{"formula": "hexagonal AlN", "sg": "No. 186", "case": "wurtzite, (11-20)[0001] shear, all other stress components relaxed", "xc": "r2SCAN", "remark": "this method missed its lab check; in r2SCAN an instability sets in before the peak", "ideal shear strength (ISS) taken as the first peak in true stress [GPa]": 28.7, "ratio of ideal shear strength to shear modulus": 0.231}
{"formula": "Si", "sg": "No. 227", "case": "ordered Sn-for-Si substitution (1 per 32 Si sites), charge-neutral Si31Sn cell with I-43m symmetry, sheared on the (111) plane in the [11-2] direction, remaining stresses relaxed to zero", "xc": "PBEsol", "remark": "not checked against measurements; earlier instabilities weren't tested", "ideal shear strength (ISS) taken as the first peak in true stress [GPa]": 6.30, "γ_eng at τ_peak [%]": 28, "relative change in ideal shear strength τ_max vs. the pure host [%]": -5.9}